Simulation summary

Sn<sub>2</sub>Sb<sub>2</sub>Te<sub>5</sub> [P-3m1, no. 164], Ge<sub>Sb</sub>, 1 of 8 replaced
functional: HSE06
theoretical widest gap near the Fermi level: 0.431 eV
theoretical gap between filled and empty levels: 0.000 eV

Fe<sub>4</sub>Rh<sub>5</sub>Zn [P4/mmm, no. 123], (101) surface plane, d<sub>slab</sub> = 11.6 Å
functional: HISS
work function: 3.72 eV

Ag<sub>8</sub>Ge [I4/mmm, no. 139]
functional: HSE06
density of states within about 0.2 eV of the Fermi level: 0.211 states/eV per atom

Ir3Ni [Pmmm]
functional: HSEsol
theoretical band gap: 0.00 eV

Cd<sub>3</sub>O<sub>2</sub>Cl<sub>2</sub> [P2<sub>1</sub>/c, no. 14]
functional: PBEsol
formation energy: -1.10 eV/atom

Sc<sub>5</sub>ZrIn<sub>4</sub> [P4/mmm, no. 123], In<sub>Zr</sub><sup>0</sup>, supercell size: 40 atoms
functional: TASK
density of states within about 0.4 eV of the Fermi level: 0.734 states/eV per atom

Sc<sub>3</sub>Pd<sub>2</sub>In<sub>3</sub> [P-62m, no. 189], V<sub>Pd</sub><sup>0</sup>, supercell size: 24 atoms
functional: r²SCAN+SOC
density of states within about 0.4 eV of the Fermi level: 0.597 states/eV per atom

Cu5In [P-62m], (10-10) surface, 11.9 Å film
functional: MACE-MPA-0 (machine-learned potential)
surface energy: 1.38 J/m2

Br3CsMg(10-10) slab [P63/mmc], 13.1 Å thick film
functional: HSE06
surface energy: 0.08 J/m2

ordered LaSe<sub>0.8</sub>S<sub>0.2</sub> [I4/mmm, no. 139]
functional: PET-OMat-S (machine-learned potential)
formation energy: -2.02 eV/atom

Ta3W2Mo2 [Fmmm]
functional: PBEsol
volume: 16.3 Å³/atom

B2 ThSe, (110) surface plane, d<sub>slab</sub> = 10.2 Å
functional: HSE06
theoretical band gap: 0.00 eV
measured: bulk ThSe (Fm-3m): band gap 0 eV (a metal, no gap)

La2BiS [R-3m]
functional: PBEsol
bulk modulus: 67 GPa

CaAuP [P63/mmc], (11-20) surface, 6.3 Å film
functional: PBEsol
surface energy: 1.05 J/m2

Sr3TaAl2O9 [P-3m1], Hf substituting for Sr (site 2 of 2), 1 in 9
functional: r²SCAN
lattice constant a: 5.425 Å
lattice constant c: 6.738 Å
change in volume per atom: -0.841 %

Zr<sub>2</sub>GaSb<sub>3</sub> [P-4m2, no. 115], Zr<sub>Sb</sub><sup>0</sup> (9-fold site), supercell size: 24 atoms
functional: LDA
density of states within about 0.4 eV of the Fermi level: 0.561 states/eV per atom

pyrite-type RhO<sub>2</sub>, (111) surface plane, d<sub>slab</sub> = 8.3 Å
functional: r²SCAN+D3(BJ)-ATM
density of states within about 0.2 eV of the Fermi level: 0.760 states/eV per atom

Ca<sub>2</sub>SnTe<sub>3</sub> [Immm, no. 71]
functional: LDA
volume: 30.6 Å³/atom

CuAlSnSe<sub>4</sub> [Imma, no. 74]
functional: r²SCANh
theoretical widest gap near the Fermi level: 0.778 eV
theoretical gap between filled and empty levels: 0.778 eV
measured: CuAlSnSe4 (tetragonal): band gap 1.9 eV

V<sub>2</sub>Ti<sub>2</sub>O<sub>7</sub> [C2/m, no. 12], (010) surface plane, d<sub>slab</sub> = 8.6 Å
functional: PET-OMat-S (machine-learned potential)
surface energy: 0.99 J/m2

Ir<sub>3</sub>Si [I4/mcm, no. 140], Ge<sub>Si</sub>, 25% Ge substitution
functional: HSE06
density of states within about 0.4 eV of the Fermi level: 0.382 states/eV per atom

ordered Rb<sub>0.5</sub>K<sub>0.5</sub>AgTe [P-3m1, no. 164]
functional: PBEsol
volume: 32.0 Å³/atom

Sc<sub>3</sub>Pd<sub>2</sub>Al<sub>2</sub>Ga<sub>2</sub> [Pm, no. 6]
functional: SevenNet-0 (machine-learned potential)
shear modulus (Hill average): 19.92 GPa
Young's modulus (Hill average): 55.90 GPa
highest zone-centre vibration of the computed cell: 288.4 cm⁻¹
Poisson's ratio (Hill average): 0.404
longitudinal speed of sound in a polycrystal: 4.710 km/s
transverse speed of sound in a polycrystal: 1.894 km/s

Mg<sub>3</sub>MnN<sub>3</sub> [P-3, no. 147], V<sub>N</sub><sup>0</sup>, supercell size: 42 atoms
functional: PBEsol+U
theoretical gap between filled and empty levels: 0.000 eV